Simulation summary

K3ZrSeBrF4 (space group I4mm) / r2SCAN meta-GGA / ΔH_f: -2.90 eV/atom
YMo4N5 (space group Pbcm, no. 57) / r2SCAN meta-GGA / ΔH_f: -0.85 eV/atom
Mg2Nb3W5 (space group Cmme, no. 67) / r2SCAN meta-GGA / ΔH_f: 0.00 eV/atom
Mo4Ir5Ge (space group P2_1/m, no. 11) / r2SCAN meta-GGA / ΔH_f: -0.27 eV/atom
NaVO(AsO4) (space group P2_1/c, no. 14) / r2SCAN+U / ΔH_f: -2.07 eV/atom
YGa3O6 (space group I4_1/acd, no. 142) / r2SCAN meta-GGA / ΔH_f: -2.48 eV/atom
molybdenum tribromide (MoBr3) (space group P6_3/mcm, no. 193) / r2SCAN+U+rVV10 / ΔH_f: -0.86 eV/atom; vs experiment: MoBr3 (phase not stated): formation enthalpy -283.7 kJ/mol (298.15 K, equilibrium measurements)
La2PdS5 (space group Pc) / r2SCAN+rVV10 / ΔH_f: -1.73 eV/atom
LiMg2V3Fe2Ir4 (space group P-3m1, no. 164) / r2SCAN meta-GGA / ΔH_f: -0.30 eV/atom
Hf13Pd5Ag2 (space group P4/mmm) / r2SCAN meta-GGA / ΔH_f: -0.38 eV/atom
TiCu3P2 (space group P4/nmm, no. 129) / r2SCAN+rVV10 / ΔH_f: -0.45 eV/atom
MnVWTe6 (space group P3m1) / r2SCAN meta-GGA / ΔH_f: -0.28 eV/atom
ZnGaAlO4 (space group P3m1) / r2SCAN meta-GGA / ΔH_f: -2.26 eV/atom
Ba2NiO4 (space group I4/mmm, no. 139) / r2SCAN meta-GGA / ΔH_f: -2.09 eV/atom
K4BN2Cl (space group P2_1, no. 4) / r2SCAN meta-GGA / ΔH_f: -0.95 eV/atom
ZnAt2 (space group P-3m1) / r2SCAN meta-GGA / ΔH_f: -0.38 eV/atom